a-HfO$_{2}$ (6.7 OH/nm²), inhibitor layer of bis(dimethylamino)dimethylsilane (bound by SiMe2(NMe2)2 + H* → SiC4H12N* + C2H7N), 1.19 nm² supercell
functional: HSE06-D3(BJ)//r²SCAN+rVV10
remark: r2SCAN+rVV10 missed its lab check on layers' densities and losses; one patch of a glass that a learned potential made; sensitive to the site
incremental reaction energy per molecule from 0 to 0.8 molecules per nm²: -1.47 eV

Σ5 (210)[001] symmetric tilt grain boundary in CsCl-type IrAl
functional: PBEsol+SOC + Landauer transport
remark: the same calculation in r2SCAN missed its lab check on pure metals' clean boundaries
area-normalized resistance: 9.19 fΩ m²
electron reflection coefficient R (mean): 74.1 %
Landauer conductance per unit area: 0.08059 ×10¹⁵ S/m²

gas-phase dissociation HMe-amd → CH3NC(CH3)NH + CH3, parent molecule: N,N'-dimethylacetamidine
functional: B2GP-PLYP-D3(BJ)//ωB97X-D3(BJ)
remark: not checked against measurements
BDE at 0 K: 3.36 eV

TiBr$_{3}$* dissociation to TiBr$_{2}$* + Br* on the (110) face of the γ phase of TiAl, Al-terminated
functional: rev-vdW-DF2
length of the breaking Ti-Br bond in the transition state: 4.32 angstrom
abs(ν$_{imag}$) at the TS, rigid slab: 15 cm-1
net Bader charge of the adsorbate at the transition state: -1.14 e
ΔZPE‡ (forward): -0.01 eV

interstitial hydrogen close to the interface of o-Hf$_{0.5}$Zr$_{0.5}$O$_{2}$(100) with amorphous SiO$_{2}$, 4.1 Å into the orthorhombic Hf0.5Zr0.5O2 from interface 2, bonded to 1 O at charge +1, bonded to 1 Hf + 2 Zr at charge -1
functional: TASK
remark: one site in one model; the H stays a proton, with its electrons on the stack's own atoms; its depth differs with its charge; the same calculation in HSE06 missed its lab check
U_eff (q = 0): -3.65 eV

the gas-phase silylation WOF4 + Si2H6 → WO(SiH3)F3 + SiH3F
functional: r²SCAN-D4//ωB97X-D3(BJ)
remark: not checked against measurements; DFT didn't confirm the whole path; part of the path wasn't followed, so the barrier may be higher
enthalpy of the singlet transition state relative to the separated reactants at 298 K: 148.6 kJ/mol

NH$_{2}$ adsorbed on Ru(10$\bar{1}$1), surface cell area 0.93 nm²
functional: rev-vdW-DF2
work function of the adsorbate-covered surface at 9.7 per nm²: 2.50 eV
average Bader charge per adsorbate at a coverage of 9.7 nm⁻²: -0.39 e
work function of the adsorbate-covered surface at 10.8 per nm²: 2.40 eV
average Bader charge per adsorbate at a coverage of 10.8 nm⁻²: -0.39 e
work function of the adsorbate-covered surface at 11.9 per nm²: 2.73 eV
average Bader charge per adsorbate at a coverage of 11.9 nm⁻²: -0.38 e

a-SiO$_{2}$ (4.1 OH/nm²), reaction [C7H17NO2Si]H* + Hf(NMe2)4 → [C7H17NO2Si]Hf(NMe2)3* + HNMe2 (Hf(NMe2)4 = tetrakis(dimethylamido)hafnium) at a full inhibitor layer of (3-aminopropyl)triethoxysilane (bound by APTES + H* → SiC7H18NO2* + C2H6O; 1.4 per nm²), 1.45 nm² supercell
functional: optB88-vdW//r²SCAN+rVV10
remark: not checked against measurements; one patch of a glass that a learned potential made; the slab has a lower form
reaction energy before product desorption, relative to the separated reactants: -1.26 eV
net reaction energy with reactants and products at infinite separation: -0.45 eV

a-Ga$_{2}$O$_{3}$ with interstitial H
functional: HISS
remark: a learned potential made the glass; not checked against measurements; some of its traps are shallow in r2SCAN, and may ionise in a larger cell
between-site standard deviation of E$_{OH}$ − E$_{hydride}$ (charge state -1, OH adjacent to two trapped electrons): 0.52 eV

PtI$_{2}$(ads) on PtSi(011) (b < a < c setting) with outermost Si layer
functional: RPBE//rev-vdW-DF2
remark: the same calculation in rev-vdW-DF2 missed its lab check
surface binding energy of the adsorbate, E$_{b}$ (negative if bound): -3.29 eV
formation energy, ΔE$_{form}$, using solid Pt, HI gas and H$_{2}$ gas as references: -2.16 eV

rutile SnO2 in P42/mnm, Ti on Sn's site, neutral, 1e20 defects/cm³
functional: HSE06 (partly with r²SCAN force constants) + T-matrix and Boltzmann transport
remark: the same calculation in r2SCAN missed its lab check
mean rate of pure mass-difference scattering of phonons by defects at 1.5 THz: 0.26 ns⁻¹
mean rate of pure mass-difference scattering of phonons by defects at 2 THz: 0.87 ns⁻¹
mean rate of pure mass-difference scattering of phonons by defects at 3 THz: 5.2 ns⁻¹
mean rate of pure mass-difference scattering of phonons by defects at 4 THz: 23 ns⁻¹
mean rate of pure mass-difference scattering of phonons by defects at 6 THz: 48 ns⁻¹
mean rate of pure mass-difference scattering of phonons by defects at 8 THz: 33 ns⁻¹

5-layer stack of MoS2 in AbA BcB CaC BcB AbA stacking, stacking order: bottom → top, anions: uppercase
functional: HSE06 on r²SCAN+rVV10 geometries
remark: not checked against measurements
valence band edge E$_{v}$ at the zone centre relative to the vacuum above the top surface: -5.683 eV
proportion of the valence-band-edge state localised in layer 1 from the bottom: 4 %
proportion of the valence-band-edge state localised in layer 2 from the bottom: 24 %
proportion of the valence-band-edge state localised in layer 3 from the bottom: 43 %
proportion of the valence-band-edge state localised in layer 4 from the bottom: 24 %
proportion of the valence-band-edge state localised in layer 5 from the bottom: 4 %

InGaZnO$_{4}$ in the amorphous phase, Ga atom (bonded to 4 O; 3.96 Å from the defect) at an O vacancy (charge +2; the missing O was bonded to 1 In, 1 Ga and 2 Zn; nearest metals Ga at 2.0 Å, Zn at 2.1 Å, Zn at 2.2 Å, In at 2.4 Å and Ga at 3.5 Å)
functional: HSE06 on r²SCAN geometries
remark: such values missed their lab check; a learned potential made the glass
nuclear quadrupole coupling constant C_Q of ⁷¹Ga: -13.9 MHz

Zr_Ti at the 180° domain wall parallel to (100) in the tetragonal phase of PbTiO$_{3}$, a and b constrained to SrTiO$_{3}$ substrate values, total defect charge q = 0, defect at x, y, z = (0.5, 0.5, 0.5) in the non-polar parent phase cell, one per 65 Å² of wall area
functional: HSE06 on r²SCAN+rVV10 geometries
remark: not checked against measurements
E$_{b}$ to the domain wall (positive if attractive): 0.095 eV
absolute energy difference between the two domains: 0.001 eV

amorphous oxide with a metal composition of In:Ga:Zn = 3:1:2, O atom (bonded to 3 In and 1 Zn; 3.06 Å from the defect) at an O vacancy holding two H (charge 0; as two H on metals; the missing O was bonded to 2 In, 1 Ga and 1 Zn; nearest metals In at 2.1 Å, In at 2.1 Å, Ga at 2.3 Å, Zn at 2.8 Å and Ga at 3.3 Å)
functional: r2SCAN meta-GGA
remark: such values missed their lab check; a learned potential made the glass; includes a lasting rearrangement of the glass
¹⁷O NMR quadrupolar coupling parameter C_Q: 2.56 MHz
asymmetry parameter of the nuclear quadrupole interaction: 0.27

intermediate species in the vapor-phase ligand exchange of MoOCl$_{4}$ with AlH(CH$_{3}$)$_{2}$ producing MoH(O)Cl$_{3}$ and Al(CH$_{3}$)$_{2}$Cl, spin singlet, original and newly formed bonds coexisting
functional: ωB97X-V
length of the Mo–Cl bond that is cleaved in the reaction: 2.64 angstrom
MBO(Mo–Cl) for the bond broken during the reaction: 0.54
length of the Al–H bond that is cleaved in the reaction: 1.90 angstrom
MBO(Al–H) for the bond broken during the reaction: 0.18
Mo–H distance (bond formed in the reaction): 1.70 angstrom
Mayer bond order of the new Mo–H bond made by the reaction: 0.72